First-principles data

Task: estimate the DFT-PBEsol result for Hf2Rh2Zn (space group Immm).
Answer: formation energy -0.7 eV/atom

Q: What does TM give for TiFePb2O6 (space group Fm-3m, cubic) (remark: doubtful: it includes the strain energy of another functional's geometry)?
A: The formation energy is -1.8 eV/atom.

Q: What does DFT-PBEsol give for Na2Ge2Se5 (space group P21/c)?
A: The lowest optical phonon at the zone centre (negative if imaginary) is 15.73 cm⁻¹.

Task: estimate the HSE12s result for Au3Ni5 (space group I-4m2) (remark: doubtful: the cell isn't fully relaxed).
Answer: net magnetic moment 0.6 μB/atom

Q: What does optB86b-vdW give for La2Bi2In2O (space group I4/mmm)?
A: The density of states within about 0.2 eV of the Fermi level is 0.563 states/eV per atom.

Task: estimate the DFT-PBEsol result for Fr5BrClI3 (space group P1) (P1 order with 40% unlike pairs).
Answer: mean electron effective mass 0.31 m_e

Task: estimate the DFT-r2SCAN result for TlAu2BiCl6 (space group R-3, rhombohedral).
Answer: formation energy -0.7 eV/atom

Q: What does PET-OMat-S+D3(BJ) (machine-learned potential) give for Ga6TeSe2S3 (space group P3m1, trigonal)?
A: The volume is 24 Å³/atom.

Q: What does DFT-PBEsol give for ZrGeSiN4 (space group Imma) (+1% biaxial strain in the (001) plane, other dimensions held)?
A: The calculated band gap is 0.3 eV.

Task: estimate the rVV10 result for VMo2Se2Te4 (space group P3m1, trigonal) (in the unit cell of HfMo2Se2Te4).
Answer: mean distance to the nearest neighbour 2.718 Å and mean distance from the V site to its 6 nearest neighbours 2.607 Å

Task: estimate the DFT-r2SCAN result for Al6C3N2 (space group R-3m, rhombohedral) (uniaxially strained by +0.5% along [1-100]).
Answer: energy relative to the unstrained cell 0.177 meV/atom and uniaxial stress, positive in tension 1.278 GPa

Task: estimate the TASK result for FeRuIr4 (space group P2/m, monoclinic).
Answer: density of states within about 0.2 eV of the Fermi level 0.882 states/eV per atom, spin polarisation near the Fermi level 16.54 % and largest spin moment on one atom 3.312 μB

Q: What does AM05 give for CaMnSb2 (space group P4/nmm, tetragonal) (biaxial ε∥ = +1.5%, (001) plane)?
A: The largest spin moment on one atom is 3.961 μB.

Q: What does DFT-HSE06 give for Au3Cu (space group Pm-3m, cubic) (biaxial ε∥ = +2%, (111) plane) (remark: doubtful)?
A: The density of states within about 0.2 eV of the Fermi level is 0.235 states/eV per atom and the mean Fermi velocity is 11.43 10⁵ m/s.

Task: estimate the WC result for Au2AgSn4 (space group R-3m, rhombohedral).
Answer: density of states within about 0.2 eV of the Fermi level 0.413 states/eV per atom

Task: estimate the mBJ result for Cs2SrSnGeTe4 (space group Cm) (on the lattice of Cs2SrSnGeSe4).
Answer: hole mass (harmonic mean over directions) 0.500 m_e

Task: estimate the OFR2 result for Nb3NiO8 (space group Cm, monoclinic) (remark: doubtful: it includes the strain energy of another functional's geometry).
Answer: formation energy -2.4 eV/atom

Task: estimate the OFR2 result for MgY2Ni4Sn3 (space group P-4m2, tetragonal) (remark: doubtful: it includes the strain energy of another functional's geometry).
Answer: formation energy -0.5 eV/atom

Task: estimate the DFT (LDA) result for TiNiCu2 (space group P2_1/m, monoclinic) (remark: doubtful: it includes the strain energy of another functional's geometry).
Answer: energy relative to the P4/nmm structure 40.05 meV/atom

Task: estimate the DFT-r2SCAN result for CaGe4O9 (space group C2, monoclinic) (biaxial ε∥ = -0.5%, (010) plane).
Answer: longest distance from O to its first shell of neighbours 1.916 Å and strain normal to the (010) plane 0.486 %

Task: estimate the PET-MAD-S 1.6 (machine-learned potential) result for BaPbTi2O6 (space group Amm2, orthorhombic) (P = 10 GPa).
Answer: volume 12 Å³/atom

Task: estimate the optPBE-vdW result for Sb4Te3 (space group R-3m, rhombohedral) (biaxial ε∥ = -0.75%, (0001) plane).
Answer: energy relative to the unstrained cell 0.791 meV/atom and mean in-plane stress, positive in tension -0.490 GPa

Task: estimate the r²SCAN+rVV10 result for Ir3AgCu2Al2 (space group Pmmm).
Answer: calculated band gap 0.0 eV

Task: estimate the vdW-DF result for HgCd6S3Se4 (space group R3m, rhombohedral) (remark: doubtful).
Answer: density of states within about 0.4 eV of the Fermi level 0.292 states/eV per atom